{"formula": "RbK4CuSb2", "sg": "R-3m", "xc": "SevenNet-0+D3(BJ) (machine-learned potential)", "lowest optical phonon at the zone centre (negative if imaginary) [cm⁻¹]": 34.67}
{"formula": "SrLa2Hg3", "sg": "#123", "xc": "PET-MAD-S 1.6 (machine-learned potential)", "lowest optical phonon at the zone centre (negative if imaginary) [cm⁻¹]": 38.75}
{"formula": "Hg5SSeTe3", "sg": "#160", "xc": "LDA", "lowest optical phonon at the zone centre (negative if imaginary) [cm⁻¹]": 14.34}
{"formula": "Ta2Si (ditantalum silicide)", "sg": "#140", "xc": "r²SCAN", "lowest optical phonon at the zone centre (negative if imaginary) [cm⁻¹]": 110.0}
{"formula": "Ir3Zn", "sg": "#123", "xc": "vdW-DF-cx", "lowest optical phonon at the zone centre (negative if imaginary) [cm⁻¹]": 104.1}
{"formula": "SnSTe", "sg": "#186", "xc": "HSE06+D3(BJ)", "lowest optical phonon at the zone centre (negative if imaginary) [cm⁻¹]": 31.47}
{"formula": "Ti3S", "sg": "Cmcm", "xc": "r²SCAN", "lowest optical phonon at the zone centre (negative if imaginary) [cm⁻¹]": 144.1}
{"formula": "NaCl-type sodium bromide", "case": "[110], [001] shear strain component = +1.12%", "xc": "r²SCAN", "lowest optical phonon at the zone centre (negative if imaginary) [cm⁻¹]": 138.7}
{"formula": "TaMo5", "sg": "#12", "xc": "PET-MAD-S 1.6 (machine-learned potential)", "lowest optical phonon at the zone centre (negative if imaginary) [cm⁻¹]": 126.9}
{"formula": "BaCu3Si", "sg": "#160", "xc": "PET-MAD-S 1.6 (machine-learned potential)", "remark": "doubtful: the cell isn't fully relaxed", "lowest optical phonon at the zone centre (negative if imaginary) [cm⁻¹]": 24.74}
{"formula": "MgMo2S4", "sg": "Fd-3m", "xc": "PET-MAD-S 1.6 (machine-learned potential)", "lowest optical phonon at the zone centre (negative if imaginary) [cm⁻¹]": -379.7}
{"formula": "MgCN2", "sg": "I-4m2", "xc": "r²SCAN", "lowest optical phonon at the zone centre (negative if imaginary) [cm⁻¹]": 177.8, "mean electronic relative permittivity": 2.714, "long-wavelength refractive index (mean over directions)": 1.647, "birefringence (extraordinary less ordinary index)": 0.418}
{"formula": "CaNi2InZn2", "sg": "P-3m1", "case": "on the lattice of CaNi2AgZn2", "xc": "HSE03", "lowest optical phonon at the zone centre (negative if imaginary) [cm⁻¹]": 96.71}
{"formula": "BaSr3Li4Sb4", "sg": "C2/m", "xc": "r²SCAN", "lowest optical phonon at the zone centre (negative if imaginary) [cm⁻¹]": 63.75}
{"formula": "CaAuInGa", "sg": "#12", "xc": "GGA-PBEsol", "lowest optical phonon at the zone centre (negative if imaginary) [cm⁻¹]": 64.00}
{"formula": "MgCdZn3S5", "sg": "#160", "case": "-2% (0001) biaxial strain", "xc": "r²SCAN", "lowest optical phonon at the zone centre (negative if imaginary) [cm⁻¹]": 32.77, "mean electronic relative permittivity": 5.096, "long-wavelength refractive index (mean over directions)": 2.257, "birefringence (extraordinary less ordinary index)": 0.024}